[HSE] Ba3SrPd4Te4 (C2): average nearest-neighbor distance around Ba (CN = 12) = 3.547 Å, average nearest-neighbor distance around Sr (CN = 12) = 3.531 Å
[r²SCAN] BaLaMg5Si3 (Imm2): average nearest-neighbor distance around Ba (CN = 12) = 3.493 Å
[HSE] barium strontium palladium telluride (BaSrPd2Te2) (Pc): average nearest-neighbor distance around Ba (CN = 12) = 3.526 Å, average nearest-neighbor distance around Sr (CN = 12) = 3.513 Å